DFT results

Formula & Space group & Functional & Result \\
\hline
CeCs$_{2}$I$_{4}$Cl$_{2}$ & C2/m & r²SCAN+rVV10 & formation energy -1.85 eV per atom \\
Ta$_2$Ru$_5$As & Pbam & DFT (r2SCAN) & unscreened plasma energy of free electrons 2.57 eV; least unscreened plasma energy over polarisations 2.20 eV; sunlight absorbed by an opaque piece 43 %; daylight through a 10 nm film 14 %; width of hyperbolic range 0.00 eV; mean interband ε2 from 800 to 2500 nm 36 \\
BaSr$_2$MgO & P4/mmm & r²SCAN+rVV10 & nearest neighbours (Sr–O) 2.59 Å; nearest neighbours (Ba–O) 2.89 Å; nearest neighbours (Ba–Mg) 3.67 Å \\
NiPS & Pca2$_1$ & DFT (r2SCAN) & resistivity times mean free path along worst axis 60.8 ×10⁻¹⁶ Ω m² \\